Computed values

[HSE] monoclinic Cd3O2S [No. 9], H at an interstitial site (H_i): charge-state transition level (+/0) referenced to the VBM = 1.13 eV, donor ionization energy (+/0) = 0.01 eV
[HSE] orthorhombic inverse perovskite Ca3SiO(001) surface [No. 62], top layer 2 Ca, then Ca, from the bulk band edges (remark: The ionisation energy lies outside the usual range, so it may be wrong): electron affinity = 1.2 eV
[r2SCAN with HSE06 band edges] Li4Ca2MgSi2N6 [C2/m], Al on Si's site, in the growth that favours it most (remark: further charges may be stable): ΔH_f (E_F = E_VBM + E_g/2) = 0.13 eV
[r2SCAN+rVV10] InGa2Sb3 [Cc], neutral In vacancy, In-rich: formation energy of the unrelaxed defect = 3.08 eV
[HSE] tetragonal CsRb2CdH5 [No. 140], native Cd interstitial (Cd_i): charge-state transition level (2+/0) referenced to the VBM = 1.95 eV, charge-state transition level (2+/0) under the CBM = 1.84 eV, acceptor ionization energy (0/-) = 3.21 eV, charge-state transition level (0/-) under the CBM = 0.58 eV, charge-state transition level (-/2-) referenced to the VBM = 3.22 eV, charge-state transition level (-/2-) under the CBM = 0.57 eV
[r²SCAN] tetragonal Ru3Si(102) surface [No. 123], top layer Ru, then RuSi: E_vac − E_F = 5.1 eV
[r2SCAN+rVV10] cubic PbTe2(100) surface [No. 205], top layer Te, then Pb, from the bulk band edges: E_vac − E_VBM = 4.2 eV
[r²SCAN] trigonal Ba2Mg12Sn7(11-20) surface [No. 147], top layer a half layer of Ba2Sn, then Mg: E_vac − E_F = 3.2 eV